Calculations on BaCaGe [Pnma, no. 62] with r2SCAN yield a crystal density of 4.15 g/cm³, an energy relative to the most stable decomposition products of -37 meV per atom and a cohesive energy (E_coh) of 3.38 eV atom⁻¹.

Calculations on Mg3TeSe2 [Cc, no. 9] with r2SCAN yield a crystal density of 3.47 g/cm³, an energy relative to the most stable decomposition products of 16 meV per atom and a cohesive energy (E_coh) of 3.40 eV atom⁻¹.

Experiment gives HfO2 (phase not stated) a cohesive energy of 7.98 eV per atom (atomization enthalpy at 298 K, from measured heats, thermochemical cycle). Experiment gives HfO2 (tetragonal, P42/nmc) a density of 10 g/cm³ (high-temperature form). Calculations on HfO2 [Pbcn] with r2SCAN yield a crystal density of 9.51 g/cm³, an energy relative to the most stable decomposition products of 27 meV per atom and a cohesive energy (E_coh) of 7.79 eV atom⁻¹.

Calculations on Pr2MgNi2 [P4/mbm] with r2SCAN yield a crystal density of 6.34 g/cm³, an energy relative to the most stable decomposition products of -10 meV per atom and a D(EF) of 0.67 per eV per atom.

With r2SCAN, we obtain for CaPd2O4 [I41/a] a crystal density of 6.19 g/cm³, an energy relative to the most stable decomposition products of 89 meV per atom, a cohesive energy (E_coh) of 4.40 eV atom⁻¹ and a D(EF) of 0.52 per eV per atom.

In the lab, BaSnO3 (Pm-3m) shows a density of 7.23 g/cm³ (calculated from lattice parameter). With r2SCAN, we obtain for cubic perovskite barium stannate a crystal density of 7.16 g/cm³, an energy relative to the most stable decomposition products of -36 meV per atom and a cohesive energy (E_coh) of 5.23 eV atom⁻¹.

Calculations on PrZnSbO [P4/nmm] with HSE06 yield a crystal density of 6.73 g/cm³ and an energy relative to the most stable decomposition products of -66 meV per atom.

Calculations on dehydroxylated pyrophyllite (Al2Si4O11) [P-1, no. 2] with r2SCAN+rVV10 yield a crystal density of 2.62 g/cm³, an energy relative to the most stable decomposition products of 56 meV per atom and a cohesive energy (E_coh) of 6.52 eV atom⁻¹.

With r2SCAN, we obtain for TiIr3Al2 [P4/mmm, no. 123] a crystal density of 13.48 g/cm³, an energy relative to the most stable decomposition products of 32 meV per atom, a cohesive energy (E_coh) of 6.57 eV atom⁻¹ and a D(EF) of 0.31 per eV per atom.

Calculations on Ti3In [I4/mmm, no. 139] (treated as non-magnetic) with r2SCAN yield a crystal density of 5.96 g/cm³, a cohesive energy (E_coh) of 4.29 eV atom⁻¹ and a D(EF) of 0.73 per eV per atom.

With r2SCAN, we obtain for K2LiGaF6 [Fm-3m] a crystal density of 3.59 g/cm³, an energy relative to the most stable decomposition products of -33 meV per atom and a cohesive energy (E_coh) of 4.26 eV atom⁻¹.

With r2SCAN+rVV10, we obtain for Sc4Sb3Te [P63/mmc, no. 194] a crystal density of 5.54 g/cm³, an energy relative to the most stable decomposition products of 1 meV per atom, a cohesive energy (E_coh) of 4.68 eV atom⁻¹ and a D(EF) of 0.33 per eV per atom.

Calculations on Zn4OS3 [P-43m, no. 215] with r2SCAN yield a crystal density of 4.47 g/cm³, an energy relative to the most stable decomposition products of 79 meV per atom and a cohesive energy (E_coh) of 3.27 eV atom⁻¹.

With r2SCAN+U, we obtain for AlVO3 [R-3] a crystal density of 4.48 g/cm³ and an energy relative to the most stable decomposition products of 24 meV per atom.

Experiment gives Cu2ZnGeS4 (orthorhombic wurtz-stannite, Pmn21) a density of 4.35 g/cm³ (calculated from X-ray cell). With r2SCAN, we obtain for kesterite copper zinc germanium sulfide a crystal density of 4.41 g/cm³, an energy relative to the most stable decomposition products of -6 meV per atom and a cohesive energy (E_coh) of 3.69 eV atom⁻¹.

In the lab, W2C (hexagonal) shows a density of 17.27 g/cm³ and a cohesive energy of 8.44 eV per atom (atomization energy from thermochemical data at 298 K). Calculations on orthorhombic ditungsten carbide with r2SCAN yield a crystal density of 16.91 g/cm³, an energy relative to the most stable decomposition products of 113 meV per atom, a cohesive energy (E_coh) of 7.86 eV atom⁻¹ and a D(EF) of 0.45 per eV per atom.

Calculations on ScPdZn [Cmcm] with r2SCAN yield a crystal density of 7.04 g/cm³, an energy relative to the most stable decomposition products of -42 meV per atom, a cohesive energy (E_coh) of 3.94 eV atom⁻¹ and a D(EF) of 0.53 per eV per atom.

Calculations on Ga2Al2GeO8 [C2/m, no. 12] with r2SCAN yield a crystal density of 4.91 g/cm³, an energy relative to the most stable decomposition products of 5 meV per atom and a cohesive energy (E_coh) of 5.53 eV atom⁻¹.

As measured, AlWO4 (C2/m) has a density of 7.69 g/cm³ (single crystal). With r2SCAN+U, we obtain for AlWO4 [C2/m, no. 12] a crystal density of 7.67 g/cm³ and an energy relative to the most stable decomposition products of -18 meV per atom.

With r2SCAN, we obtain for Rh2Zn3 [P4/m] a crystal density of 9.92 g/cm³, an energy relative to the most stable decomposition products of 8 meV per atom, a cohesive energy (E_coh) of 3.50 eV atom⁻¹ and a D(EF) of 0.22 per eV per atom.

With r2SCAN+rVV10, we obtain for NiPdTe [Pnma, no. 62] a crystal density of 9.87 g/cm³, an energy relative to the most stable decomposition products of 13 meV per atom, a cohesive energy (E_coh) of 4.18 eV atom⁻¹ and a D(EF) of 0.48 per eV per atom.

Calculations on TbFeAl [Amm2, no. 38] with r2SCAN yield a crystal density of 7.23 g/cm³, an energy relative to the most stable decomposition products of 50 meV per atom and a D(EF) of 0.61 per eV per atom.

With r2SCAN, we obtain for Ba2ZnO3 [C2/c] a crystal density of 6.17 g/cm³, an energy relative to the most stable decomposition products of -28 meV per atom and a cohesive energy (E_coh) of 4.80 eV atom⁻¹.

With r2SCAN, we obtain for Hf4C3Sb [P63/mmc, no. 194] a crystal density of 12.20 g/cm³, an energy relative to the most stable decomposition products of 6 meV per atom, a cohesive energy (E_coh) of 7.32 eV atom⁻¹ and a D(EF) of 0.22 per eV per atom.